rigid-ion Morse (force field) gives Sr2TiSnO6 (I4/m) (+3% uniaxial strain along [110], other dimensions held) (remark: doubtful) a strain energy of 8.496 meV atom⁻¹ and a tension-positive uniaxial stress of 6.737 GPa.
PBE predicts that NbTaCN (P-6, no. 174) (uniaxial strain ε = +2% along [0001]) has an a-axis length of 5.257 Å, a c-axis lattice parameter of 6.044 Å, a mass per unit volume of 10.33 g cm⁻³, an avg. NN distance rNN of 2.111 Å, a shortest C nearest-neighbour distance of 2.112 Å and a longest C bond length in the first coordination shell of 2.186 Å.
r²SCAN predicts that Lu2Si2O7 (Fd-3m, no. 227) (uniaxial strain ε = -1% along [110]) (remark: doubtful) has an electron effective mass m* of 1.79 mₑ.
HSE06@PBE gives ordered K0.5Li0.5NbO3 (R3, no. 146) a calculated energy gap of 4.47 eV.
LDA gives Sn4Ge3Si5 (Cm, no. 8) ((010) in-plane biaxial strain of +1%) a volume of 27.0 Å³/atom.
HSE06 predicts that hexagonal diamond Si (P63/mmc) has a calculated Eg^dir of 1.810 eV. Experimentally, Si (Fd-3m) has a smallest direct gap of 3.4 eV (298 K, at Γ).
GW (G0W0@PBE) predicts that B2AsSb (P-4m2, no. 115) ((001) in-plane biaxial strain of -2%) has a calculated Eg^dir of 1.460 eV.
PBEsol gives gamma-CuI ((111) in-plane biaxial strain of -2.25%, no out-of-plane cell relaxation) a directionally averaged hole effective mass (harmonic mean) of 0.381 mₑ, a strain energy of 10.50 meV atom⁻¹ and a ⟨σ∥⟩ (tension positive) of -2.868 GPa. Experimentally, unstrained CuI (γ, F-43m) has a hole mass of 1.4 m_e.